Simulation summary

Q: What does rev-vdW-DF2//r2SCAN+rVV10 give for the reaction N-H* + Mo(NMe2)4 → N-Mo(NMe2)3* + HNMe2 (Mo(NMe2)4 = tetrakis(dimethylamido)molybdenum) on NH$_2$/NH$_3$-terminated AlN(0001), with NH$_2$ on 3/4 and NH$_3$ on 1/4 of the topmost Al atoms (1.00 nm² of surface per supercell) (remark: not checked against measurements; a structure isn't fully relaxed; the polar slab has an unscreened field)?
A: The ΔE$_{rxn}$ (separated reactants → separated products) is -0.05 eV.

Q: What does r2SCAN+rVV10 give for the reaction Si-OH + H2 → Si-H + H2O of one molecule with one Si-OH bond in amorphous SiO2 with one OH group to six Si (modelled as Si36O75H6) (at one 1.62 Å bond picked for a low transition state, with the attacked Si bonded to 4 O, and the leaving O to 1 H and 1 Si at an angle of 118° to the bond) (remark: this method missed its lab check on reaction energies; the glass is a bond-switching model)?
A: The energy change on reaction (starting from the free gas and the empty glass, by-product lost to the gas phase, negative if energetically favoured) is 1.20 eV.

Q: What does r2SCAN+rVV10 give for the reaction Cl* + H* → HCl(g) (recombinative desorption) at the two atoms of one dimer (Si-Cl and Si-H) on otherwise clean Si(001)-2×1, with one As atom just under the site (2.36 nm² cell) (remark: not checked against measurements)?
A: The overall reaction energy, products separated is 2.98 eV.

Task: estimate the ωB97M-V//r2SCAN+rVV10 result for the reaction BH2* → BH* + H* (decomposition of an adsorbed fragment; the group's H moves to a surface C atom that is two bonds from its site) at two neighbouring atoms of a step's edge (C-BH2 and bare C) on otherwise H-covered 4H-SiC(0001) with bilayer steps (2.62 nm² cell) (remark: not checked against measurements; other bonds change too).
Answer: reaction energy -0.60 eV

Task: estimate the rev-vdW-DF2//r2SCAN+rVV10 result for the reaction Mo(C6H6)2 → Mo(C6H6)* + C6H6 on methyl-terminated amorphous SiO$_2$ with residual OH (2.8 Si-CH$_3$ and 1.4 OH per nm²), a model of SiOCH (1.45 nm² of surface per supercell) (remark: not checked against measurements; a structure isn't fully relaxed; one patch of a glass that a learned potential made; the slab may have a lower form).
Answer: ΔE$_{rxn}$ (separated reactants → separated products) 2.23 eV

Q: What does r2SCAN+rVV10//rev-vdW-DF2 give for the reaction Cu(dmap)2* + O* → Cu(CH3N(CH3)CH2C(CH3)O)(dmap)* + OH* on Cu(111) (dmap: 1-dimethylamino-2-propoxide) (remark: this method puts whole depositions too far uphill)?
A: The ΔE$_r$ (each adsorbed species calculated separately) is -0.42 eV.

Q: What does rev-vdW-DF2//r2SCAN+rVV10 give for the etch step *Al + *OH + HCl(g) → *Al-Cl + H2O(g) (HCl turning OH into H2O) on amorphous Al$_2$O$_3$ surface with 7.2 OH nm⁻² (periodic surface cell, 1.11 nm² in area) (remark: not checked against measurements; one patch of a glass that a learned potential made; the surface is metastable, as it has a lower form)?
A: The ΔE$_{rxn}$ (separated reactants → separated products) is -0.41 eV, the reaction energy to the adsorbed products, referenced to the separated reactants, excluding desorption is -0.69 eV and the ΔE$_{des}$ of the gaseous product is 0.28 eV.

Q: What does r2SCAN+rVV10//rev-vdW-DF2 give for the CH$_2$CCHC(CH$_2$)OH* → CH$_2$CCHC(CH$_2$)O* + H* step on the Si-terminated PtSi(011) slab (axes b < a < c) (remark: not checked against measurements)?
A: The ΔE$_r$ (each adsorbed species calculated separately) is -0.88 eV.

Q: What does ωB97M-V//r2SCAN+rVV10 give for the reaction SbH3(g) → SbH2* + H* (dissociative adsorption) at neighbouring atoms of two dimers in one row (bare Si and bare Si) on 2×1-reconstructed Si(001), otherwise H-terminated (slab model with a 2.36 nm² lateral cell) (remark: not checked against measurements)?
A: The reaction energy ΔE, separated reactants → product is -3.21 eV.

Task: estimate the optB88-vdW//rev-vdW-DF2 result for the reaction CH3NH2* → CH2NH2* + H* on Si-terminated NiSi2(111) (remark: not checked against measurements).
Answer: ΔE$_r$ (each adsorbed species calculated separately) 0.26 eV

Q: What does optB88-vdW//rev-vdW-DF2 give for CCCH$_2$CH(O)O(ads) → CCCH$_2$CHO(ads) + O(ads) on the W(110) surface (remark: not checked against measurements)?
A: The ΔE$_r$ (each adsorbed species calculated separately) is -0.77 eV.

Task: estimate the r2SCAN+rVV10//rev-vdW-DF2 result for the surface reaction WCl$_6$_ads + Si_ads → WCl$_5$_ads + SiCl_ads on Si-terminated tetragonal WSi$_2$(112) (remark: this method puts whole depositions too far uphill).
Answer: ΔE$_r$ (each adsorbed species calculated separately) -1.08 eV